Simulation summary

At the DFT-PBEsol level, Al-substituted Ta site in an a-HfO2 layer stack contacted by TaN(001) electrodes (in the interfacial atomic layer of the electrode at interface 1, 5 N and 1 O nearest neighbours, areal density 8.0×10¹³ cm⁻²) (remark: one site in one model; only its sign was checked against measurements) shows a ΔΦ_B,n (> 0 when the effective work function increases) of -0.03 eV.
At the DFT-r2SCAN level, Nb replacing Al in the Mo(110) / a-Al2O3 / Mo(110) stack with 6.2 O atoms per nm² in excess (2.1 Å off the electrode's outermost plane at interface 1, site: 5 O, 8.9×10¹³ per cm²) (remark: one site in one model; only its sign was checked against measurements) shows a ΔΦ_B,n (> 0 when the effective work function increases) of 0.08 eV.
At the DFT-r2SCAN level, O interstitial in a stack of monoclinic ZrO2(010) between two TiN(001) electrodes (at interface 1, 2.0 Å away from the last atomic plane of the electrode, 9.2×10¹³ cm⁻²) (remark: one site in one model; the defect moves or rebonds away from this site; only its sign was checked against measurements) shows a ΔΦ_B,n (> 0 when the effective work function increases) of 0.23 eV.
At the DFT-PBEsol level, an N vacancy in a sandwich of amorphous HfO2 between TiN(001) electrodes (in the interfacial atomic layer of the electrode at interface 1, 5 Ti nearest neighbours, areal density 8.6×10¹³ cm⁻²) (remark: one site in one model; only its sign was checked against measurements) shows a ΔΦ_B,n (> 0 when the effective work function increases) of -0.05 eV.
According to LAK, Al on Pt's site in a stack of amorphous HfO2 between Pt(111) electrodes (in the interfacial atomic layer of the electrode at interface 1, 1 O and 9 Pt nearest neighbours, areal density 9.9×10¹³ cm⁻²) (remark: one site in one model; run without spin; only its sign was checked against measurements) has a ΔΦ_B,n (> 0 when the effective work function increases) of -0.05 eV.
At the LAK level, substitutional O at the N site in an amorphous SiO2 stack between TiN(001) electrodes with 1.7 extra O/nm² (in the interfacial atomic layer of the electrode at interface 1, 5 Ti nearest neighbours, areal density 8.6×10¹³ cm⁻²) (remark: one site in one model; only its sign was checked against measurements) shows a ΔΦ_B,n (> 0 when the effective work function increases) of -0.03 eV.
According to LAK, vacant O site in a stack of non-crystalline SiO2 between Pt(111) contacts (1.5 Å from the outermost electrode layer at interface 1, site with 2 Pt + 1 Si nearest neighbours, areal density 9.9×10¹³ cm⁻²) (remark: one site in one model; includes a wider rearrangement of the stack; run without spin; only its sign was checked against measurements) has a ΔΦ_B,n (> 0 when the effective work function increases) of 0.06 eV.
According to DFT-PBEsol, Al on Hf's site in a stack of monoclinic HfO2(001) between Ti3AlC(001) electrodes (2.8 Å from the electrode's outer plane at interface 1, at a site bonded to 6 O, 7.5×10¹³ per cm²) (remark: one site in one model; the oxide holds a little charge at the Fermi level; only its sign was checked against measurements) has a ΔΦ_B,n (> 0 when the effective work function increases) of 0.14 eV.
According to DFT-r2SCAN, interstitial F in a stack of orthorhombic Hf0.5Zr0.5O2 between W(001) electrodes with 6.0 more O per nm² (at interface 1, 2.5 Å away from the last atomic plane of the electrode, 7.5×10¹³ cm⁻²) (remark: one site in one model; the defect moves or rebonds away from this site; includes a wider rearrangement of the stack; only its sign was checked against measurements) has a ΔΦ_B,n (> 0 when the effective work function increases) of 0.17 eV.
According to DFT-r2SCAN, vacant O site in a stack of non-crystalline Al2O3 between TaN(001) contacts with 4.8×10¹⁴ more O atoms per cm² (2.0 Å from the outermost electrode layer at interface 2, site with 1 Al + 1 Ta nearest neighbours, areal density 8.0×10¹³ cm⁻²) (remark: one site in one model; only metastable here; includes a wider rearrangement of the stack; only its sign was checked against measurements) has a ΔΦ_B,n (> 0 when the effective work function increases) of 0.03 eV.
According to DFT-HSE06, an oxygen vacancy in an Mo(110)/m-HfO2(010)/Mo(110) electrode stack (2.2 Å from the outermost electrode layer at interface 2, site with 2 Hf + 1 Mo nearest neighbours, areal density 9.4×10¹³ cm⁻²) (remark: one site in one model; only its sign was checked against measurements) has a ΔΦ_B,n (> 0 when the effective work function increases) of -0.03 eV.
At the DFT-HSE06 level, an O vacancy in a stack of amorphous SiO2 between W(110) electrodes with 1.8 more O per nm² (3.8 Å from the electrode's outer plane at interface 2, in the amorphous SiO2, at a site bonded to 2 Si, 8.8×10¹³ per cm²) (remark: one site in one model; includes a wider rearrangement of the stack; only its sign was checked against measurements) shows a ΔΦ_B,n (> 0 when the effective work function increases) of 0.01 eV.